DFT results

| Compound | Functional | Remark | Segregation energy relative to the most stable site in bulk Cu (negative = favourable) [eV] |
|---|---|---|---|
| diffusion of P along the fcc Cu Σ5 (210)[001] symmetric tilt GB | RPBE | the same calculation in r2SCAN missed its lab check | -0.79 |